Computed values

At the ωB97M-V/SMD//B3LYP-D4 level, the second transition state in the aqueous cleavage of the Ge-H bond of GeH3-H by NH2O⁻ (3 further explicit waters, etchant at 1 mol/L, direct path with no adduct; at this point: H transfer) shows an intrinsic atomic orbital (IAO) charge on the Ge center of 0.83 e and an IAO atomic charge on the departing H atom of -0.46 e.
At the ωB97M-V/SMD//B3LYP-D4 level, the second transition state in the aqueous cleavage of the Ge-Ge bond of Ge(OGeH3)(GeH3)2-GeH3 (a cluster model of germanium under its native oxide) by F⁻ (3 further explicit waters, etchant at 1 mol/L, direct path with no adduct; at this point: Ge-O forms and H transfer) shows an intrinsic atomic orbital (IAO) charge on the Ge center of 0.91 e, an IAO atomic charge on the departing Ge atom of -0.09 e and a Wiberg bond index of the forming Ge–O bond of 0.41.